First-principles data

Within HSE06 hybrid DFT, zinc blende Si₀.₅Ge₀.₅ (F4̄3m) (+2.4% biaxial strain in the (110) plane, other dimensions held) is found to have a calculated band gap of 1.0 eV. Experimentally, Si0.5Ge0.5 (alloy, amorphous) has an optical gap of 1.43 eV (film, hydrogenated a-Si,Ge:H, about 50 at.% Ge, magnetron sputtered, Tauc plot).
SnMoS₄ (P6̄m2) was studied in rVV10, where its formation energy equals -0.5 eV/atom.
Within DFT (PBE), a 2D sheet of Nb₂Ta₂SSe₇ is found to have a density of states within about 0.2 eV of the Fermi level of 0.586 states/eV per atom.
Within r2SCAN meta-GGA, NiCoB₂ (P4/mmm) (remark: doubtful: it includes the strain energy of another functional's geometry) is found to have a formation energy of 0.1 eV/atom.